Computed values

| Compound | Symmetry | System | Functional | Result |
|---|---|---|---|---|
| gallium mononitride (GaN) | - | film, in (110) orientation,, approximately 8 Å thick, with Sc on the outermost Ga sites | vdW-DF3-opt1 | theoretical direct band gap 0.568 eV |
| Cd4HgSeTe4 | P1 | Cu substituting for Cd (site 4 of 4), 1 in 12 | HSE | theoretical largest energy gap near the Fermi level 0.845 eV; theoretical energy of the lowest unoccupied state relative to the highest occupied state 0.000 eV |
| YPtPdIn | P63mc, No. 186 | - | GGA-PBEsol | electronic density of states near the Fermi level (within about 0.4 eV) 0.533 states/eV per atom |
| CaPtH4 | Immm, No. 71 | (110) slab, t_film = 12.0 Å | HISS | theoretical direct band gap 3.555 eV |